Computed values

## monoclinic In<sub>2</sub>BaP<sub>2</sub> (P2<sub>1</sub>/m), conduction electrons
r2SCAN+SOC results
remark: The undoped crystal's own electrons and holes change the coefficient by 10 μV/K or more up to 10¹⁸ per cm³ at 900 K, and the second set's often at heavier doping and lower temperature too. Those values hang on the gap, and on giving electrons and holes the same relaxation time. r2SCAN usually makes a gap too narrow. HSE06 gives these bands a gap of 0.96 eV
Seebeck coefficient at 300 K and a carrier concentration of 1e+18 cm⁻³: -400 μV K⁻¹
Seebeck coefficient at 300 K and a carrier concentration of 1e+19 cm⁻³: -208 μV K⁻¹
Seebeck coefficient at 300 K and a carrier concentration of 1e+20 cm⁻³: -69 μV K⁻¹

## orthorhombic WZr<sub>3</sub>N<sub>6</sub> (Cmc2<sub>1</sub>), conduction electrons
r2SCAN+SOC results
Seebeck coefficient at 300 K and a carrier concentration of 1e+18 cm⁻³: -566 μV K⁻¹
Seebeck coefficient at 300 K and a carrier concentration of 1e+19 cm⁻³: -369 μV K⁻¹
Seebeck coefficient at 300 K and a carrier concentration of 1e+20 cm⁻³: -184 μV K⁻¹
Seebeck coefficient at 300 K and a carrier concentration of 1e+21 cm⁻³: -64 μV K⁻¹

## monoclinic ordered MgHf<sub>0.5</sub>Ti<sub>0.5</sub>N<sub>2</sub> (P2/m), hole transport
HSE06+SOC results
Seebeck coefficient at 300 K and a carrier concentration of 1e+18 cm⁻³: 457 μV K⁻¹
Seebeck coefficient at 300 K and a carrier concentration of 1e+19 cm⁻³: 268 μV K⁻¹
Seebeck coefficient at 300 K and a carrier concentration of 1e+20 cm⁻³: 129 μV K⁻¹
Seebeck coefficient at 300 K and a carrier concentration of 1e+21 cm⁻³: 66 μV K⁻¹

## tetragonal TaO<sub>5</sub>As (P4/n), hole transport
HSE06+SOC results
Seebeck coefficient at 300 K and a carrier concentration of 1e+18 cm⁻³: 784 μV K⁻¹
Seebeck coefficient at 300 K and a carrier concentration of 1e+19 cm⁻³: 585 μV K⁻¹
Seebeck coefficient at 300 K and a carrier concentration of 1e+20 cm⁻³: 387 μV K⁻¹
Seebeck coefficient at 300 K and a carrier concentration of 1e+21 cm⁻³: 192 μV K⁻¹